Computed values

Calculations on PdSiTe (F-43m) with HSE06 yield a calculated Eg of 0.00 eV. Calculations on Rh2Al3 (I4/mmm) with r2SCAN yield a mean atomic volume of 13.7 Å^3/atom.